When interstitial N in wurtzite ZnO (space group P63mc) (charge +1, spin 1, about Cs symmetry, nucleus: Zn with 4 O at 1.92 to 2.13 Å, 2.85 Å from the atom with the most spin) is calculated with r2SCAN on HSE06 geometries, the ⁶⁷Zn quadrupolar coupling constant C_Q is 41.7 MHz and the net unpaired spin inside the atomic Voronoi polyhedron is 0.017 electrons.
When the N_O-Zn_Ga associate in ZnGaInO4 (space group P2/m) (Ga and Zn ordered in rows, charge +3, spin 1/2, on the O site with 1 Ga and 3 In at a mean 2.15 Å, about C1 symmetry, nucleus: Zn with 4 O at 1.94 to 2.19 Å, 3.01 Å from the atom with the most spin) is calculated with r2SCAN on HSE06 geometries, the ⁶⁷Zn quadrupolar coupling constant C_Q is 27.9 MHz and the net unpaired spin inside the atomic Voronoi polyhedron is 0.016 electrons.